Simulation summary

When Pd$_3$Ni$_2$Ir$_4$ in No. 71 is calculated with LDA, the density of states within about 0.4 eV of the Fermi energy is 1.509 states/eV per atom.

When InCuPd$_2$(100) in No. 139 (4.1-Å-thick slab) is calculated with vdW-DF3-opt1 (remark: doubtful: it includes the strain energy of another functional's geometry), the surface energy per unit area is 1.6 J m⁻².

We ran r2SCAN on neutral $\mathrm{Bi_{Mg}}$ in BiMg$_2$Na$_3$O$_6$ in No. 12 (supercell of 36 atoms) and found that its average outward breathing displacement of the defect's nearest neighbours is 0.165 Å and its greatest distance moved by any host atom is 0.226 Å.

When a neutral Pd vacancy (6-fold site) in Pd2AgS3 in P-3m1 (36-atom cell) is calculated with r2SCAN+rVV10, the calculated maximum bandgap in the neighbourhood of the Fermi energy is 0.595 eV and the calculated highest occupied to lowest unoccupied eigenvalue gap is 0.000 eV.

When a (010)-cut slab of BiRh$_6$Mg$_5$ (roughly 13 Å in thickness, a {110} face of the cubic parent, outermost magnesium substituted with zinc) is calculated with r2SCAN, the work function is 4.6 eV.

We ran r2SCAN+rVV10 on CrNa$_3$SiCO$_7$ in No. 11 and found that its total magnetic moment per atom is 0.2 μB per atom.

We ran LAK on ScRuCo2C in P4/mmm and found that its density of states within about 0.4 eV of the Fermi energy is 0.374 states/eV per atom, its spin polarisation in the vicinity of the Fermi level is 6.48 % and its largest atomic spin magnetic moment is 1.361 μ_B.

We ran r2SCAN on the titanium tungsten molybdenum carbide Ti₂WMoC₃ in P1 and found that its density of states within about 0.4 eV of the Fermi energy is 0.348 states/eV per atom.